orthorhombic Ni2Si (space group Pnma, no. 62), rhenium impurity atoms dissolved, chemical potentials bounded by the elemental phases or spontaneous vacancy formation, competing compounds not considered by optB86b-vdW on r2SCAN geometries (remark: the same calculation in r2SCAN missed its lab check) -> equilibrium E_a for Ni-vacancy-assisted diffusion from the ground-state site, Ni-rich 2.80 eV, equilibrium activation energy Q for diffusion via Ni vacancies in the Si-rich limit, measured from its lowest-energy site 1.99 eV
cubic NiSi2 (space group Fm-3m, no. 225), iron impurity atoms dissolved, chemical potentials bounded by the elemental phases or spontaneous vacancy formation, competing compounds not considered by RPBE on r2SCAN geometries (remark: the same calculation in r2SCAN missed its lab check) -> equilibrium E_a for Ni-vacancy-assisted diffusion from the ground-state site, Ni-rich 6.12 eV, equilibrium activation energy Q for diffusion via Ni vacancies in the Si-rich limit, measured from its lowest-energy site 5.18 eV
cubic Ni3Si (space group Pm-3m, no. 221), gallium impurity atoms dissolved, chemical potentials bounded by the elemental phases or spontaneous vacancy formation, competing compounds not considered by RPBE on r2SCAN geometries (remark: the same calculation in r2SCAN missed its lab check; this route is in doubt) -> equilibrium E_a for Ni-vacancy-assisted diffusion from the ground-state site, Ni-rich 3.46 eV, equilibrium activation energy Q for diffusion via Ni vacancies in the Si-rich limit, measured from its lowest-energy site 1.54 eV
trigonal Ni2Al3 (space group P-3m1, no. 164), indium impurity atoms dissolved, chemical potentials bounded by the elemental phases or spontaneous vacancy formation, competing compounds not considered by r²SCAN (remark: this method missed its lab check; this route is in doubt) -> equilibrium E_a for Ni-vacancy-assisted diffusion from the ground-state site, Ni-rich 6.78 eV, equilibrium activation energy Q for diffusion via Al vacancies in the Ni-rich limit, measured from its lowest-energy site 2.87 eV, equilibrium activation energy Q for diffusion via Ni vacancies in the Al-rich limit, measured from its lowest-energy site 2.53 eV, equilibrium E_a for Al-vacancy-assisted diffusion from the ground-state site, Al-rich 3.93 eV